{"compound": "β-Si3N4(0001) with 6.0 F and 6.0 NH per nm²", "system": "reaction Si* + F* + Hhfac(g) → Si(hfac)* + HF(g) at a top Si atom (originally bonded to 3 N and 1 F), 1.50 nm² cell", "method": "ωB97M-V//r²SCAN+rVV10", "remark": "not checked against measurements", "ΔE of ligand uptake [eV]": 0.47}
{"compound": "bare (001) surface of C54-TiSi₂", "system": "C atom (bonded to H, C and S, and to Si of the surface; one of 2 alike) of intact adsorbed thiophene, coverage 0.64 per nm²", "method": "RPBE ΔSCF on r²SCAN+rVV10 geometries", "remark": "its lab check passed, but had no case like this; the thin slab distorts; the surface is metastable, as it has a lower form", "C 1s core-level binding energy relative to EF (calibrated against one experimental peak) [eV]": 284.68}
{"compound": "bare α-Al2O3(0001)", "system": "Al atom (in C2H5Al; bonded to C, and to 3 O of the surface) of reacted AlEt3 (split into C2H5Al (on O) and 2 × C2H5 (on Al)), coverage 0.73 per nm²", "method": "r²SCAN on r²SCAN+rVV10 geometries", "remark": "other products may be lower", "ground-state Bader charge of Al [e]": 2.38, "Bader charge on core-ionised Al, counting the hole's positive charge [e]": 2.60, "core-hole-induced increase in the adsorbate's Bader electron count (overestimates CT)": 0.30}
{"compound": "RuCp2 adsorbed on Ru(0001) precovered with 1.9 (Cp) per nm²", "system": "1.59 nm² cell", "method": "r²SCAN+rVV10//rev-vdW-DF2", "remark": "the same calculation in rev-vdW-DF2 missed its lab check on clean surfaces; it binds differently on the clean surface", "E_ads − E_ads(clean surface), positive if weaker [eV]": 0.70}
{"compound": "CaF2-type CoSi₂", "system": "V_Si center", "method": "r2SCAN", "remark": "not checked against measurements", "elastic dipole P, with Pij = P δij (positive for expansion of the host) [eV]": -5.9}
{"compound": "gallium nitride (GaN)", "system": "Siᵢ center, charge +4, no free-carrier scattering, 1e20 defects/cm³", "method": "PBEsol (partly with r²SCAN force constants) + T-matrix and Boltzmann transport", "remark": "the same calculation in r2SCAN missed its lab check on dopants that give free carriers; the defect's scattering is probably a little low", "mean phonon scattering rate at 1 THz due solely to defect-induced IFC changes [ns⁻¹]": 0.20, "mean phonon scattering rate at 1.5 THz due solely to defect-induced IFC changes [ns⁻¹]": 1.3, "mean phonon scattering rate at 2 THz due solely to defect-induced IFC changes [ns⁻¹]": 6.3, "mean phonon scattering rate at 3 THz due solely to defect-induced IFC changes [ns⁻¹]": 130, "mean phonon scattering rate at 4 THz due solely to defect-induced IFC changes [ns⁻¹]": 150, "mean phonon scattering rate at 6 THz due solely to defect-induced IFC changes [ns⁻¹]": 170}
{"compound": "dissociative ionization of gaseous WSCl₂ into WCl₂ + S⁺ + 2 e⁻ by electron impact", "method": "PBE0-D3(BJ)//ωB97X-D3(BJ)", "remark": "not checked against measurements; a ground state's spin is unsure", "0 K thermochemical limit for the reaction [eV]": 15.91}
{"compound": "dissociative attachment process e + HfBr₄ → Br + HfBr₃⁻ in the gas phase", "method": "B2GP-PLYP-D3(BJ)//ωB97X-D3(BJ)", "remark": "not checked against measurements", "0 K thermochemical limit for the reaction [eV]": 3.27}